Calculated properties

crystal & space group & case & functional & remark & result \\
\hline
Fe$_3$Se$_4$ & No. 227 & - & GGA-PBEsol & not the ground state & density of states within about 0.4 eV of the Fermi level 1.245 states/eV per atom; spin polarisation near the Fermi level -58.42 % \\
Al$_4$Ga$_3$InN$_8$ & No. 156 & +0.75% [0001] uniaxial strain & GGA-PBEsol & - & electron effective mass 0.28 m_e \\